First-principles data

Crystal, Symmetry, Method, Lattice constant a [Å], Lattice constant b [Å], Lattice constant c [Å], Density [g/cm³], Mean distance to the nearest neighbour [Å], Β of the conventional cell [°]
PdNiSi2, P2_1, GGA-PBEsol, 4.498, 4.825, 4.663, 7.268, 2.399, 92.43